Crystal, Space group, Case, Method, Remark, Result, experimental value
InAl3O6, R3, -, MACE-MPA-0+D3(BJ) (machine-learned potential), -, lowest optical phonon at the zone centre (negative if imaginary) 170.1 cm⁻¹, -
rhombohedral bismuth, "R-3m, #166", ε_biax = -1.5% in the (0001) plane, PET-OMat-S (machine-learned potential), -, lowest optical phonon at the zone centre (negative if imaginary) 80.80 cm⁻¹, -
tetragonal BaMg2PAs, "P4mm, #99", -, PET-OMAD-S (machine-learned potential), -, lowest optical phonon at the zone centre (negative if imaginary) 70.05 cm⁻¹, -
WO3, Pm-3m, "+1% biaxial strain in the (001) plane, other dimensions held", AM05, -, lowest optical phonon at the zone centre (negative if imaginary) -324.4 cm⁻¹, -
wurtzite gallium nitride, "P63mc, #186", "(10-10) plane strained biaxially by +2.4%, remaining dimensions unchanged", DFT (PBE), -, lowest optical phonon at the zone centre (negative if imaginary) 137.1 cm⁻¹, -
monoclinic NbW6MoPt4, "Pm, #6", -, SevenNet-l3i5 (machine-learned potential), -, lowest optical phonon at the zone centre (negative if imaginary) 44.53 cm⁻¹, -
hexagonal TiCoSi, "P-62m, #189", ε_biax = -0.5% in the (0001) plane, SevenNet-0 (machine-learned potential), -, lowest optical phonon at the zone centre (negative if imaginary) 108.5 cm⁻¹, -
cubic ordered PbSe0.25S0.75, "Pm-3m, #221", -, DFT (PBEsol), -, lowest optical phonon at the zone centre (negative if imaginary) 34.82 cm⁻¹, -
zinc-blende gallium arsenide, "F-43m, #216", +3% [110]/[001] shear strain, GFN1-xTB (tight binding), -, lowest optical phonon at the zone centre (negative if imaginary) 206.6 cm⁻¹, -
trigonal ordered Ge0.25Si0.75, "P3m1, #156", -, PW91, -, lowest optical phonon at the zone centre (negative if imaginary) 86.99 cm⁻¹, -
Ba2CaTeO6, I4/m, -, DFT (PBE), -, lowest optical phonon at the zone centre (negative if imaginary) 14.48 cm⁻¹; mean electronic relative permittivity 3.943; long-wavelength refractive index (mean over directions) 1.986; birefringence (extraordinary less ordinary index) 0.008, -
tetragonal ordered Ba0.5Sr0.5WO3, "P4/mmm, #123", -, PET-OMat-S (machine-learned potential), -, lowest optical phonon at the zone centre (negative if imaginary) -190.5 cm⁻¹, -
tetragonal ordered Ga0.5Al0.5P, "P-4m2, #115", -, DFT (PBE), -, lowest optical phonon at the zone centre (negative if imaginary) 122.7 cm⁻¹; mean electronic relative permittivity 9.345; long-wavelength refractive index (mean over directions) 3.057, -
orthorhombic NbIrCoNi, "Pmmm, #47", -, PET-OMat-S (machine-learned potential), -, lowest optical phonon at the zone centre (negative if imaginary) 143.1 cm⁻¹, -
trigonal LaY2LuO6, "P3m1, #156", -, SevenNet-0+D3(BJ) (machine-learned potential), -, lowest optical phonon at the zone centre (negative if imaginary) 65.64 cm⁻¹, -
VSSe, -, "two-dimensional crystal, +1% equibiaxial in-plane strain", BLYP, -, lowest optical phonon at the zone centre (negative if imaginary) 132.5 cm⁻¹, -
vacancy-ordered double perovskite cesium tellurium chloride, -, P = 1 GPa, DFT (PBEsol), -, lowest optical phonon at the zone centre (negative if imaginary) 50.87 cm⁻¹; mean electronic relative permittivity 3.659, -
tetragonal ZnO (zinc oxide), "P42/mnm, #136", "(001) plane strained biaxially by +3%, remaining dimensions unchanged", DFT (PBEsol), doubtful, lowest optical phonon at the zone centre (negative if imaginary) 71.10 cm⁻¹; mean electronic relative permittivity 5.763; long-wavelength refractive index (mean over directions) 2.401, "unstrained ZnO (P63mc): electronic permittivity = 3.7 (optical frequencies); unstrained ZnO (zincite, P63mc): refractive index = 2.008 (at 589 nm)"
trigonal ScBAlN3, "P3m1, #156", -, DFT (PBEsol), -, lowest optical phonon at the zone centre (negative if imaginary) -524.4 cm⁻¹, -
cubic Mo3Pt, "Pm-3m, #221", -, MACE-MPA-0 (machine-learned potential), -, lowest optical phonon at the zone centre (negative if imaginary) 89.64 cm⁻¹, -
InS (indium monosulfide), -, "two-dimensional crystal, using the InSe cell parameters", DFT-LDA, -, lowest optical phonon at the zone centre (negative if imaginary) 43.49 cm⁻¹, -
cubic La3ScBr3, "Pm-3m, #221", -, PET-OMat-S (machine-learned potential), -, lowest optical phonon at the zone centre (negative if imaginary) 18.62 cm⁻¹, -
triclinic Nb4O5S5, "P-1, #2", -, SevenNet-0 (machine-learned potential), -, lowest optical phonon at the zone centre (negative if imaginary) -84.52 cm⁻¹, -
orthorhombic BeBrCl, "Pbam, #55", "[001] axis strained by -3%, remaining dimensions unchanged", PBE+D3(BJ), -, lowest optical phonon at the zone centre (negative if imaginary) 36.20 cm⁻¹; mean electronic relative permittivity 2.914; long-wavelength refractive index (mean over directions) 1.707, -
trigonal InGaAlAs3, "P3m1, #156", -, SevenNet-0 (machine-learned potential), -, lowest optical phonon at the zone centre (negative if imaginary) 42.57 cm⁻¹, -
tetragonal RuMnAl2, "P4/mmm, #123", -, SevenNet-0 (machine-learned potential), -, lowest optical phonon at the zone centre (negative if imaginary) 108.0 cm⁻¹, -
ReMoWSe9, P3m1, -, DFT (PBE), -, lowest optical phonon at the zone centre (negative if imaginary) -50.79 cm⁻¹, -
trigonal Sn3SeTe2, "P-3m1, #164", "(0001) plane strained biaxially by -2.25%, remaining dimensions unchanged", DFT (PBE), -, lowest optical phonon at the zone centre (negative if imaginary) -31.75 cm⁻¹, -
rhombohedral ErNbC2, "R-3m, #166", -, PET-OMat-S (machine-learned potential), -, lowest optical phonon at the zone centre (negative if imaginary) 123.7 cm⁻¹, -
WSe2 (tungsten diselenide), -, "two-dimensional crystal, +0.5% equibiaxial in-plane strain", r2SCAN meta-GGA, -, lowest optical phonon at the zone centre (negative if imaginary) 172.7 cm⁻¹, -
tetragonal ordered AlAs0.5Sb0.5, "P-4m2, #115", -, MACE-MPA-0 (machine-learned potential), -, lowest optical phonon at the zone centre (negative if imaginary) 81.50 cm⁻¹, -
cubic ordered CsI0.5Br0.5, "Fm-3m, #225", -, DFT (PBE), -, lowest optical phonon at the zone centre (negative if imaginary) 45.41 cm⁻¹, -